Calculated properties

the reaction Rh(cyclo[CH2CHCHCHCHCH])(MeCp)* → Rh(MeCp)* + cyclo[CH2CHCHCHCHCH]* on Rh(100) was studied in rev-vdW-DF2 (remark: the barrier may be too low, as DFT didn't follow the whole path), where its breaking Rh-C bond distance at the TS equals 3.17 Å, its TS imaginary mode frequency with a frozen slab (absolute value) equals 62 cm⁻¹, its net atomic Bader charges summed over the adsorbate in the transition state equals -0.42 e and its zero-point energy correction to the forward activation energy equals -0.03 eV.
Al(CH3CH(CH2)CH3)3 adsorbed on Al/Sc-terminated Al3Sc(111) precovered with 2.5 (Cp) per nm² (2.03 nm² cell) was studied in rev-vdW-DF2, where its length of the longest Al-C bond within the adsorbed species equals 2.00 Å and its r_max(C–C), adsorbate-internal bonds equals 1.54 Å.
the decomposition of AlH(CH3)2* to AlH(CH3)* + CH3* on CH2CHCH2-covered Al/Rh-terminated RhAl(110) at 3.0 CH2CHCH2/nm² (1.01 nm² cell) was studied in harmonic transition-state theory on optB88-vdW//rev-vdW-DF2 (remark: the same calculation in rev-vdW-DF2 missed its lab check on clean surfaces' barriers; the saddle has no imaginary mode on a rigid slab), where its log10 of the forward rate constant in s⁻¹ at 200 °C equals 2.2, its log10 of the forward rate constant in s⁻¹ at 300 °C equals 4.0, its log10 of the forward rate constant in s⁻¹ at 400 °C equals 5.2, its log10 of the reverse rate constant in s⁻¹ at 300 °C, per site at unit coverages equals 4.0 and its log10 of the probability of reaction per impinging gas molecule at 300 °C, provided the layer does not block it equals 0.0.
A surface Ti atom (bonded to H and 5 N; 0.1 Å above the adsorbate-free surface's top heavy atom; one of 2 alike) beside the adsorbed product of the step B2H6 → H* + B2H5* (B2H6 dissociates at its B-H bond) on pristine TiN (100) facet (coverage 0.86 per nm²) was studied in r2SCAN on r2SCAN+rVV10 geometries (remark: the product may have lower forms), where its Bader atomic charge q(Ti) in the electronic ground state equals 1.89 e, its Ti Bader charge (core-hole state, incl. hole charge) equals 1.50 e and its peak-to-peak variation of the initial-state titanium 2p3/2 shift among like atoms equals 0.10 eV.
Within DD-RSH-CAM, Si at the As position in luzonite Ga0.75Al0.25As (an ordered alloy) is found to have a r_min(Si–Ga), charge state q = 0 of 2.39 Å and a Si displacement from the ideal lattice site, charge state 0 of 0.06 Å.
BAs (F-43m) at 3.12% Cd occupancy of the B site (1.1×10²¹ Cd atoms per cm³) (periodic array of neutral dopants, at the undoped r2SCAN lattice, no spin-orbit coupling) was studied in HSE06 on r2SCAN geometries (remark: not checked against measurements; its carriers are neither clearly free nor bound; the valence band edge is ill-defined), where its calculated average in-gap impurity band energy relative to the VBM equals 0.08 eV, its calculated lower edge of the impurity band (IB) in the bandgap relative to E_V equals -0.22 eV, its calculated upper edge of the in-gap impurity band relative to the VBM equals 0.40 eV, its proportion of in-gap impurity band states occupied by electrons equals 75 %, its dopant (Cd) contribution to the in-gap defect band equals 12 % and its in-gap IB weight on the NN atoms of Cd equals 26 %.
A complex of Zr at the La position and interstitial H in hexagonal lanthanum sesquioxide (charge +1, spin 1/2, about C1 symmetry) was studied in HSE06 (remark: this charge is never the stable one), where its net unpaired spin on all hydrogen atoms combined equals 0.34 electrons, its net unpaired spin on all lanthanum atoms combined equals 0.10 electrons, its net unpaired spin on all oxygen atoms combined equals 0.27 electrons and its net unpaired spin on all zirconium atoms combined equals 0.29 electrons.
Within PBEsol, a monolayer of Ga2SSe2 adopting the α-In2Se3 structure, layer sequence Se–Ga–Se–Ga–S from top to bottom (the polar form is the one with its fourfold metal below, in a form with the polarity reversed, on its own relaxed lattice) (remark: not checked against measurements) is found to have an energy relative to the polar form of 32.16 meV per 5-atom cell.
Within CCSD(T)//ωB97X-D3(BJ), the gas-phase ligand exchange WHCl5 + SiH4 → WH2Cl4 + SiH3Cl (remark: not checked against measurements) is found to have a ΔH_rxn at 298 K of -59.3 kJ/mol.
The ligand transfer F* + SiBr4 → Br* + SiFBr3, which hands Br to a top Hf atom (originally bonded to 6 F) on HfF4 (amorphous) (1.39 nm² cell) was studied in ωB97M-V//r2SCAN+rVV10 (remark: r2SCAN+rVV10 missed its lab check on barriers; one site of one small amorphous model), where its activation energy from the adsorbed state equals 0.82 eV, its TS energy relative to separated reactants equals 0.15 eV, its E_a,rev (from the adsorbed products) equals 1.02 eV and its effective barrier including desorption, defined as the largest rise from any state to a later state equals 0.82 eV.
Within HISS, Ca at the Sn position in rutile tin(IV) oxide (space group P42/mnm, no. 136) (net spin 3 μB at charge +1 and 2 μB at charge 0) (remark: the spin is unsure; this method missed its lab check) is found to have a trap level E_t − E_v (+/0) of 0.92 eV and a trap depth E_c − E_t (+/0) of 3.13 eV.
V_O+H near the interface of the Hf0.5Zr0.5O2/SiO2/Si(001) stack (0.1 Å into the amorphous Hf0.5Zr0.5O2 from interface 2, the first interface of SiO2 with Hf0.5Zr0.5O2) was studied in HSE06 (remark: one site in one model; the defect moves or rebonds away from this site; includes a wider rearrangement of the stack; a lower structure may be missing; not checked against measurements), where its energy gained by binding H, relative to interstitial H 4.8 Å into a-Hf0.5Zr0.5O2, for E_F at the Si conduction-band edge equals -0.56 eV.